Simulation summary

kanonaite (MnAlSiO5) was studied in DFT-r2SCAN, where its net spin moment equals 0.00 μB per atom. Within DFT-r2SCAN, rocksalt niobium(II) oxide (Fm-3m) is found to have a net spin moment of 0.00 μB per atom. orthorhombic GeSb3S6 (Cmc21) was studied in r2SCAN+rVV10, where its net spin moment equals 0.00 μB per atom. monoclinic Li4Cr5Ti3O16 (Cm) was studied in r2SCAN+U, where its net spin moment equals 0.50 μB per atom. Within DFT-r2SCAN, orthorhombic GdTiSbO6 (Pna21) (remark: the magnetic order is undecided) is found to have a net spin moment of 0.00 μB per atom. tetragonal Ti5Si2Sb (I4/mcm) was studied in DFT-r2SCAN, where its net spin moment equals 0.00 μB per atom. orthorhombic VCr11Si24 (F222) was studied in r2SCANh, where its net spin moment equals 0.00 μB per atom. Within DFT-r2SCAN, orthorhombic ErTl2 (Cmmm) (remark: 4f moments left out) is found to have a net spin moment of 0.00 μB per atom. β-LuAlB4 was studied in DFT-r2SCAN, where its net spin moment equals 0.00 μB per atom. Within r2SCAN+rVV10, orthorhombic K2Pt2Sn (Immm) is found to have a net spin moment of 0.00 μB per atom. half-Heusler YPdSb (F-43m) was studied in DFT-r2SCAN, where its net spin moment equals 0.00 μB per atom. cubic BaSrInNbO6 (F-43m) was studied in DFT-HSE06, where its net spin moment equals 0.00 μB per atom.